{"formula": "α-alumina", "sg": "R-3c, no. 167", "case": "C dopant on an Al site next to a Zn dopant on an Al site, charge +3, spin 3/2, about C3 symmetry, nucleus: Al with 6 O at 1.81 to 1.98 Å, 1.94 Å from the atom with the most spin, mean of 3 alike", "xc": "HSE06", "remark": "a state with opposed spins is lower; the ground state is unsure; the isotropic part lacks core polarization", "principal ²⁷Al hyperfine coupling of smallest magnitude [MHz]": -5.21, "intermediate-magnitude principal component of A(²⁷Al) [MHz]": -6.57, "largest-magnitude principal component of A(²⁷Al) [MHz]": -6.82}
{"formula": "wurtzite AlN", "sg": "P63mc", "case": "B on Al's site next to a vacancy of N, charge +2, spin 1/2, about Cs symmetry, nucleus: Al with 3 N at 1.84 to 1.85 Å, with the most spin, mean of 2 alike", "xc": "HSE06", "remark": "the isotropic part lacks core polarization", "principal ²⁷Al hyperfine coupling of smallest magnitude [MHz]": 81.3, "intermediate-magnitude principal component of A(²⁷Al) [MHz]": 81.8, "largest-magnitude principal component of A(²⁷Al) [MHz]": 130}